TaNb3C4 [Pm-3m]
functional: DFT-r2SCAN
formation energy from the elements: -0.70 eV per atom

NiPtMnFe$_3$ [No. 99]
functional: DFT-r2SCAN
D(E) averaged from about 0.2 eV below to about 0.2 eV above E$_F$: 0.443 states/eV per atom
spin polarization around the Fermi energy: -11.82 %
largest atomic spin magnetic moment: 3.096 μ_B

NiIrMo$_6$ [No. 200]
functional: DFT-PBEsol
D(E) averaged from about 0.4 eV below to about 0.4 eV above E$_F$: 1.134 states/eV per atom

Ni$_3$Co$_3$FePt [No. 99], Cu on the Co site (CuCo) (next to 4 Co, 4 Fe and 4 Ni), biaxial ε$_∥$ = -1.5% on (001), 16.7% Cu
functional: PW91
D(E) averaged from about 0.4 eV below to about 0.4 eV above E$_F$: 1.084 states/eV per atom
spin polarization around the Fermi energy: -51.32 %
net magnetic moment of the simulation cell (spin only): 18.04 μ_B
largest atomic spin magnetic moment: 2.764 μ_B